Simulation summary

r2SCAN run on OsAl in Pm-3m, Sc on Os's site finished: QTAIM atomic charge q(Sc) = 1.42 e, Sc magnetic moment = 0 μB, trace of the relaxation volume tensor = 8.0 Å3, closest Sc-Al contact = 2.74 Å, closest Sc-Os contact = 2.94 Å
r2SCAN run on amorphous multicomponent oxide with In, Ga and Zn cations in a mole ratio of 3:1:1, O atom (bonded to 1 In and 2 Ga; 2.60 Å from the defect) at an O vacancy with one H 2.8 Å away (charge -1; as H on metal; the missing O was bonded to 3 In and 1 Ga; the metals nearest to the vacant site are Ga at 1.4 Å, In at 2.0 Å, In at 2.5 Å, In at 3.6 Å and Ga at 3.9 Å) (remark: not checked against measurements; a learned potential made the glass; metals trap two of the electrons, and in HSE06 such forms are almost never as stable as charge +1; without the cell's charged background, about 0.2 eV higher per unit of positive charge; with the core hole its sign may differ) finished: initial-state O 1s core-level shift (CLS) from the mean O binding energy in the defect-free film = 0.48 eV, initial-state oxygen 1s core-electron binding energy minus that of the same atom without the defect = -0.04 eV
r2SCAN+rVV10 run on one B atom on a free-standing hexagonal BN monolayer with one N atom and its three nearest neighbours removed and each of the 6 pore-edge atoms saturated by one H, at a site where it displaces an atom of the sheet (remark: bonds of the sheet break open) finished: distance from the midplane of the sheet = 0.43 Å, off-center distance from the middle of the defect, parallel to the surface = 1.45 Å, minimum B(guest)–H(sheet) distance = 1.21 Å, minimum B(guest)–N(sheet) distance = 1.49 Å
r2SCAN+rVV10 on rev-vdW-DF2 geometries run on clean rutile TiO₂(110) slab, ordered monolayer of the amine C6H7N (R-NH2 → RNH2*, R = phenyl) (remark: not checked against measurements; sensitive to the slab's thickness; a small difference, which magnifies errors) finished: incremental reaction energy per added molecule (2.61 → 3.49 nm⁻², negative if exothermic) = -1.0 eV